Task: estimate the r2SCAN-D4//ωB97X-D3(BJ) result for the process e⁻ + SO2H2 → S(O)H2⁻ + O (DEA, gas phase, product anion as loosely associated fragments) (remark: not checked against measurements).
Answer: thermochemical threshold energy at 0 K 3.61 eV

Task: estimate the CCSD(T)//ωB97X-D3(BJ) result for the reaction HNSi(g) + e⁻ → NH⁻(g) + Si(g) (parent molecule: iminosilylene) (remark: not checked against measurements).
Answer: thermochemical threshold energy at 0 K 6.18 eV

Q: What does B2GP-PLYP-D3(BJ)//ωB97X-D3(BJ) give for the gas-phase dissociative ionization e⁻ + GaH2(NEtMe) → GaH(NEtMe)⁺ + H + 2 e⁻ (remark: not checked against measurements)?
A: The thermochemical threshold energy at 0 K is 9.66 eV.

Q: What does r2SCAN-D4//ωB97X-D3(BJ) give for the gas-phase reaction e + Nb(SH)4 → Nb(SH)3⁻ + SH (dissociative attachment, rearranged anion) (remark: not checked against measurements)?
A: The thermochemical threshold energy at 0 K is 0.41 eV.

Task: estimate the PBE0-D3(BJ)//ωB97X-D3(BJ) result for the gas-phase ion-pair formation e⁻ + MgEt(NH2) → Mg(NH2)⁻ + C2H5⁺ + e⁻ (remark: not checked against measurements).
Answer: thermochemical threshold energy at 0 K 9.41 eV

Task: estimate the ωB97M-V//ωB97X-D3(BJ) result for the reaction IrF3(g) + e⁻ → IrF2⁻(g) + F(g) (remark: not checked against measurements).
Answer: thermochemical threshold energy at 0 K 0.49 eV

Task: estimate the PBE0-D3(BJ)//ωB97X-D3(BJ) result for the gas-phase EI fragmentation of (LiI)2 giving [LiI]⁺ + LiI + 2e⁻ (remark: not checked against measurements).
Answer: thermochemical threshold energy at 0 K 10.20 eV

Task: estimate the r2SCAN-D4//ωB97X-D3(BJ) result for the gas-phase dissociative electron attachment e⁻ + SnCl2(OtBu) → SnCl(OtBu)⁻ + Cl (remark: not checked against measurements).
Answer: thermochemical threshold energy at 0 K 0.87 eV

Q: What does B2GP-PLYP-D3(BJ)//ωB97X-D3(BJ) give for the gas-phase dissociative ionization e⁻ + ZrMeF → ZrMe⁺ + F + 2 e⁻ (remark: not checked against measurements; a ground state's spin is unsure)?
A: The thermochemical threshold energy at 0 K is 12.81 eV.

Task: estimate the CCSD(T)//ωB97X-D3(BJ) result for gas-phase formation of the bare Cr⁺ ion via e⁻ + Cr(OH) → Cr⁺ + OH + 2e⁻ (remark: not checked against measurements).
Answer: thermochemical threshold energy at 0 K 10.54 eV

Task: estimate the ωB97M-V//ωB97X-D3(BJ) result for electron-impact dissociative attachment of CHClBrI gas forming CClBrI and H⁻ (remark: not checked against measurements).
Answer: thermochemical threshold energy at 0 K 3.17 eV

Task: estimate the CCSD(T)//ωB97X-D3(BJ) result for the vapor-phase ion-pair formation reaction [CuI]2 + e⁻ → [CuI]⁺ + [CuI]⁻ + e⁻ (remark: not checked against measurements).
Answer: thermochemical threshold energy at 0 K 9.91 eV

Q: What does ωB97M-V//ωB97X-D3(BJ) give for dissociative electron attachment to gas-phase Ir(CO)3 producing Ir(CO)2⁻ and CO (remark: not checked against measurements; unsure, as CCSD(T) disagrees)?
A: The thermochemical threshold energy at 0 K is -0.42 eV.

Task: estimate the ωB97M-V//ωB97X-D3(BJ) result for the gas-phase dissociative ionization e⁻ + PdCp(OH) → PdCp⁺ + OH + 2 e⁻ (remark: not checked against measurements; a ground state's spin is unsure).
Answer: thermochemical threshold energy at 0 K 9.49 eV

Task: estimate the PBE0-D3(BJ)//ωB97X-D3(BJ) result for the gas-phase dissociative ionization e⁻ + SiMe2(CF3) → SiMe2 + CF3⁺ + 2 e⁻ (remark: not checked against measurements).
Answer: thermochemical threshold energy at 0 K 11.83 eV

Task: estimate the B2GP-PLYP-D3(BJ)//ωB97X-D3(BJ) result for the gas-phase dissociative ionization e⁻ + BCl3(NMe3) → BCl2(NMe3)⁺ + Cl + 2 e⁻ (remark: not checked against measurements).
Answer: thermochemical threshold energy at 0 K 9.99 eV